Mg2NbO6Sc (C2/m)
functional: PBEsol
volume: 11.1 Å³/atom

antiperovskite Mg3NP
functional: r2SCAN
volume: 14.3 Å³/atom

GaZr3 (Pmmn)
functional: HSE06
volume: 21.0 Å³/atom

Cu2LaNi3 (P6/mmm)
functional: MACE-MPA-0 (machine-learned potential)
volume: 14.9 Å³/atom